DFT results

Calculations on Ag2SiSSe2 (Cmc21) with HSE yield a calculated density of 5.069 g/cc, a mean nearest-neighbour distance of 2.344 Å, a cell parameter a of 12.30 Å, a b-axis length of 7.231 Å, a unit-cell parameter c of 6.392 Å and a mean separation ⟨d⟩ between silver and its 4 closest neighbors of 2.665 Å. With HSE, we obtain for AgBC4P3N (#160) a calculated density of 1.800 g/cc, a mean nearest-neighbour distance of 1.528 Å, a cell parameter a of 9.188 Å, a unit-cell parameter c of 10.36 Å, an average distance from N to the nearest atom of 1.153 Å and an average distance from P to the nearest atom of 1.535 Å. With r2SCAN+D3(BJ), we obtain for C7NH3Se (#1) a calculated density of 2.122 g/cc, a mean nearest-neighbour distance of 1.259 Å and a mean separation ⟨d⟩ between selenium and its 2 closest neighbors of 1.891 Å. Calculations on Mg2ZnHgSi4As8 (#6) with GGA-PBEsol yield a calculated density of 4.578 g/cc, a mean nearest-neighbour distance of 2.388 Å, a cell parameter a of 6.886 Å, a b-axis length of 8.109 Å, a unit-cell parameter c of 7.003 Å and an interaxial angle β in the conventional cell of 107.8 °.